| Formula | Case | Method | Remark | High-temperature end of the ALD window for a scan from 50 to 400 °C [°C] |
|---|---|---|---|---|
| thermal atomic layer deposition of Ir on Ir(100) from Ir(CH2CHCH2)3 and NH3, with Ir(CH2CHCH2)3 dosed first | doses: 10 Pa for 2 s then 100 Pa for 10 s, with 5 s purges | a mean-field microkinetic model on optB88-vdW//rev-vdW-DF2 (worse than guessing on published processes) | this model missed its lab check; the model has no sink for the precursor's carbon, so any that stays limits growth; no sign that the precursor is stable; saturation is unsure, as dense layers rebuild the surface | 400 |
| Ni(tmeda)Cl2/SiH2Cl2 thermal ALD of NiSi on Ni/Si-terminated NiSi(010) (b < a < c setting) | doses: 10 Pa for 2 s then 100 Pa for 10 s, with 5 s purges, tmeda: tetramethylethylenediamine | a mean-field microkinetic model on r2SCAN+rVV10//rev-vdW-DF2 (worse than guessing on published processes) | this model missed its lab check; growth from the precursor alone may be false; the model has no sink for the precursor's carbon, so any that stays limits growth; no sign that the precursor is stable; some by-products' volatility is assumed; the precursor may be bound too weakly, as this method favours another spin; saturation is unsure, as dense layers rebuild the surface; a dose's limit may be the assumed depth at some temperatures; near this end, the deposit may be partly another silicide or the metal | 125 |
| thermal atomic layer deposition of Ni on Ni(111) from Ni(CH2CHCH2)2 and O3, with Ni(CH2CHCH2)2 dosed first | doses: 10 Pa for 2 s then 100 Pa for 10 s, with 5 s purges | a mean-field microkinetic model on rev-vdW-DF2 (worse than guessing on published processes) | this model missed its lab check; the growth of metal is probably false, as such processes give oxides; may miss an oxide, with no Hubbard U; the model has no sink for the precursor's carbon, so any that stays limits growth; no sign that the precursor is stable; saturation is unsure, as dense layers rebuild the surface; rests on which adsorbates are assumed to crowd each other; the precursor may go on decomposing, so the real window may end far lower; the film may be impure; by-products leave only because the model's crowding weakens their binding | 250 |
| TiSi2 thermal ALD using Ti(C6H6)2 first, SiHCl3 second and H2 third, on the Si/Ti-terminated C54-TiSi2(131) substrate (a < b < c) | doses: 10 Pa for 2 s then 100 Pa for 10 s then 100 Pa for 10 s, with 5 s purges | a mean-field microkinetic model on r2SCAN+rVV10//rev-vdW-DF2 (worse than guessing on published processes) | this model missed its lab check; the model has no sink for the precursor's carbon, so any that stays limits growth; no sign that the precursor is stable; some by-products' volatility is assumed | 400 |